Calculated properties

When F<sub>i</sub> in RuO<sub>2</sub> (space group P4<sub>2</sub>/mnm) (a further low-energy position, F adjacent to 1 Ru and 6 O, 1.47 Å off the closest undisplaced O site) is calculated with DFT-r2SCAN (remark: run without spin, though r2SCAN would give the crystal moments), the d<sub>min</sub>(F-Ru) is 1.91 angstrom and the d<sub>min</sub>(F-O) is 2.11 angstrom.